Calculated properties

Compound  Case  Theory  Remark  Shortest edge of the pseudocubic cell [Å]  Middle edge of the pseudocubic cell [Å]  Longest edge of the pseudocubic cell [Å]
tetragonal (P42/nmc) Hf0.5Zr0.5O2:La,Cl with La at a cation-site fraction of 6.25% and Cl at an anion-site fraction of 3.12%  zero stress, one Hf15Zr15La2O62Cl2 special quasirandom structure (SQS)  r2SCAN+rVV10  not checked against measurements; the tetragonal cell is distorted, and is tetragonal only on average  5.148  5.192  5.238
antipolar orthorhombic HfO2 (space group Pbca) in which gadolinium substitutes for 12.5% of the cations and fluorine for 6.25% of the anions  zero stress, one Hf28Gd4O60F4 special quasirandom structure (SQS)  r2SCAN+rVV10  not checked against measurements  5.057  5.116  5.258
tetragonal (P42/nmc) ZrO2 doped with 6.25 at.% Sn (cation basis)  Zr30Sn2O64 SQS supercell, one configuration, matched to the polar phase's (001) plane at -2% biaxial strain, own lowest-energy orientation  r2SCAN  not checked against measurements  4.966  5.191  5.281
Al,Ti-codoped m-Hf0.5Zr0.5O2 (P21/c), 6.25% Al and 3.12% Ti per cation site, compensating V_O on 1.56% of O sites  zero stress, one Zr15Hf14Al2TiO63 special quasirandom structure (SQS)  r2SCAN+rVV10  not checked against measurements  5.107  5.137  5.307
barium-doped Hf0.5Zr0.5O2 in the polar Pca2_1 phase, Ba on 3.12% of cation sites with compensating V_O on 1.56% of O sites  Zr16Hf15BaO63 SQS supercell, one configuration, matched to the polar phase's (111) plane at 0% biaxial strain, own lowest-energy orientation  LDA  not checked against measurements  5.002  5.036  5.216
tetragonal (P42/nmc) Hf0.25Zr0.75O2:Mg with Mg at a cation-site fraction of 3.12% and compensating V_O at an O-site fraction of 1.56%  zero stress, one Zr24Hf7MgO63 special quasirandom structure (SQS)  PBEsol  not checked against measurements  5.063  5.063  5.161
antipolar Pbca phase of ZrO2 with uncompensated oxygen vacancies at 1.56% of the oxygen sites  in-plane lattice fixed to that of the (111)-oriented polar phase under +2% biaxial strain, own lowest-energy orientation, Zr32O63 supercell  PBEsol  not checked against measurements  5.077  5.098  5.293
P21/c Hf0.25Zr0.75O2 with 3.12% of the cations replaced by Si  zero stress, one Zr24Hf7SiO64 special quasirandom structure (SQS)  PBEsol  not checked against measurements  5.135  5.173  5.316
strontium-doped Hf0.5Zr0.5O2 in the polar Pca2_1 phase, Sr on 3.12% of cation sites with compensating V_O on 1.56% of O sites  Zr16Hf15SrO63 SQS supercell, one configuration, matched to the polar phase's (001) plane at -1% biaxial strain, own lowest-energy orientation  PBEsol  not checked against measurements  4.990  5.115  5.200
Nd-doped antipolar orthorhombic Pbca ZrO2 with 6.25% Nd on the cation sites and 1.56% charge-compensating O vacancies on the O sites  Zr30Nd2O63 SQS supercell, one configuration, matched to the polar phase's (001) plane at +2% biaxial strain, own lowest-energy orientation  r2SCAN+rVV10  not checked against measurements  4.979  5.185  5.401
tetragonal (P42/nmc) Hf0.5Zr0.5O2 with Sr on 3.12% of the cation sites and W on 3.12% of the cation sites  stress-free, one quasi-random Hf15Zr15SrWO64 cell  HSE06  not checked against measurements; the tetragonal cell is distorted, and is tetragonal only on average  5.086  5.101  5.221
Y-doped antipolar orthorhombic Pbca Hf0.75Zr0.25O2 with 12.5% Y on the cation sites and 3.12% charge-compensating O vacancies on the O sites  zero stress, one Hf21Zr7Y4O62 special quasirandom structure (SQS)  PBEsol  -  5.047  5.110  5.244
tetragonal (P42/nmc) Hf0.5Zr0.5O2 with Ca on 3.12% of the cation sites and W on 3.12% of the cation sites  stress-free, one quasi-random Hf15Zr15CaWO64 cell  LDA  not checked against measurements  5.022  5.033  5.112
tetragonal (P42/nmc) HfO2:Nd with Nd at a cation-site fraction of 6.25% and compensating V_O at an O-site fraction of 1.56%  Hf30Nd2O63 SQS supercell, one configuration, matched to the polar phase's (111) plane at -2% biaxial strain, own lowest-energy orientation  r2SCAN+rVV10  not checked against measurements; the tetragonal cell is distorted, and is tetragonal only on average  5.072  5.094  5.145
Y,W co-doped antipolar orthorhombic Pbca HfO2 with 6.25% Y and 3.12% W on the cation sites  zero stress, one Hf29Y2WO64 special quasirandom structure (SQS)  r2SCAN+rVV10  not checked against measurements  5.006  5.062  5.229
Mg-doped antipolar orthorhombic Pbca ZrO2 with 6.25% Mg on the cation sites and 3.12% charge-compensating O vacancies on the O sites  Zr30Mg2O62 SQS supercell, one configuration, matched to the polar phase's (111) plane at 0% biaxial strain, own lowest-energy orientation  r2SCAN  not checked against measurements  5.063  5.128  5.251
antipolar orthorhombic (Pbca) Hf0.5Zr0.5O2 with Al on 6.25% of the cation sites, Gd on 6.25% of the cation sites and compensating vacancies on 3.12% of the O sites  stress-free, one quasi-random Hf14Zr14Al2Gd2O62 cell  r2SCAN+rVV10  not checked against measurements  5.044  5.071  5.203
Ca,Nb co-doped antipolar orthorhombic Pbca HfO2 with 3.12% Ca and 6.25% Nb on the cation sites  zero stress, one Hf29Nb2CaO64 special quasirandom structure (SQS)  r2SCAN  not checked against measurements  5.005  5.066  5.230
polar Pca2₁ HfO2 with cation-site fractions of 6.25% Y and 6.25% Nb  Hf28Y2Nb2O64 SQS supercell, one configuration, matched to the polar phase's (001) plane at -2% biaxial strain, own lowest-energy orientation  r2SCAN+rVV10  not checked against measurements  4.930  5.135  5.258
Y,Ta co-doped antipolar orthorhombic Pbca Hf0.5Zr0.5O2 with 6.25% Y and 6.25% Ta on the cation sites  Hf14Zr14Y2Ta2O64 SQS supercell, one configuration, matched to the polar phase's (001) plane at +2% biaxial strain, own lowest-energy orientation  r2SCAN+rVV10  not checked against measurements  4.943  5.151  5.361
non-polar orthorhombic (Pbcn) HfO2 with Sn on 6.25% of the cation sites  clamped to the polar phase's (001) plane at 0% biaxial strain, in its own lowest orientation, one quasi-random Hf30Sn2O64 cell  r2SCAN  not checked against measurements  5.027  5.255  5.631
Ga-doped antipolar orthorhombic Pbca Hf0.5Zr0.5O2 with 12.5% Ga on the cation sites and 3.12% charge-compensating O vacancies on the O sites  Hf14Zr14Ga4O62 SQS supercell, one configuration, matched to the polar phase's (001) plane at 0% biaxial strain, own lowest-energy orientation  r2SCAN+rVV10  not checked against measurements  5.015  5.024  5.251
antipolar orthorhombic (Pbca) HfO2 with Al on 6.25% of the cation sites and Ta on 6.25% of the cation sites  clamped to the polar phase's (001) plane at +2% biaxial strain, in its own lowest orientation, one quasi-random Hf28Al2Ta2O64 cell  r2SCAN+rVV10  not checked against measurements  4.880  5.079  5.338
Sr-doped antipolar orthorhombic Pbca HfO2 with 6.25% Sr on the cation sites and 3.12% charge-compensating O vacancies on the O sites  Hf30Sr2O62 SQS supercell, one configuration, matched to the polar phase's (111) plane at +2% biaxial strain, own lowest-energy orientation  r2SCAN+rVV10  not checked against measurements  5.062  5.140  5.286
tetragonal (P42/nmc) Hf0.25Zr0.75O2:Ba with Ba at a cation-site fraction of 3.12% and compensating V_O at an O-site fraction of 1.56%  zero stress, one Zr24Hf7BaO63 special quasirandom structure (SQS)  r2SCAN  not checked against measurements  5.115  5.121  5.221
tetragonal (P42/nmc) HfO2 with Al on 12.5% of the cation sites and W on 6.25% of the cation sites  stress-free, one quasi-random Hf26Al4W2O64 cell  r2SCAN+rVV10  not checked against measurements; the tetragonal cell is distorted, and is tetragonal only on average  5.004  5.025  5.196
antipolar orthorhombic (Pbca) ZrO2 with Be on 3.12% of the cation sites and compensating vacancies on 1.56% of the O sites  clamped to the polar phase's (001) plane at 0% biaxial strain, in its own lowest orientation, one quasi-random Zr31BeO63 cell  PBEsol  not checked against measurements  5.015  5.069  5.253
Mg:ZrO2, monoclinic P21/c, with Mg on 3.12% of cation sites, compensating V_O on 1.56% and uncompensated V_O on 3.12% of O sites  zero stress, one Zr31MgO61 special quasirandom structure (SQS)  LDA  not checked against measurements  5.091  5.156  5.243
polar orthorhombic (Pca21) ZrO2 with Y on 12.5% of the cation sites and compensating vacancies on 3.12% of the O sites  clamped to the polar phase's (001) plane at +2% biaxial strain, in its own lowest orientation, one quasi-random Zr28Y4O62 cell  r2SCAN  not checked against measurements  5.058  5.215  5.404
tin-doped Hf0.5Zr0.5O2, antipolar orthorhombic phase (Pbca), dopant concentration 6.25% of cation sites  Hf15Zr15Sn2O64 SQS supercell, one configuration, matched to the polar phase's (111) plane at -2% biaxial strain, own lowest-energy orientation  r2SCAN+rVV10  not checked against measurements  4.980  5.030  5.202
Mg,Nb co-doped antipolar orthorhombic Pbca ZrO2 with 3.12% Mg and 6.25% Nb on the cation sites  zero stress, one Zr29Nb2MgO64 special quasirandom structure (SQS)  PBEsol  not checked against measurements  5.007  5.061  5.235
tetragonal (P42/nmc) ZrO2 co-doped with 6.25 at.% Y and 3.12 at.% W (cation basis)  zero stress, one Zr29Y2WO64 special quasirandom structure (SQS)  PBEsol  not checked against measurements  5.088  5.088  5.179